DFT results

crystal, symmetry, functional, result
TiAuAl intermetallic, "I4mm, #107", HSE06, DOS within ~0.2 eV of EF 0.411 states/eV per atom; mean magnitude of the group velocity on the Fermi surface 5.431 10⁵ m/s
scandium copper oxide ScCu2O4, "I4_1/a, #88", HISS, magnetic moment per atom 0.14 μ_B/atom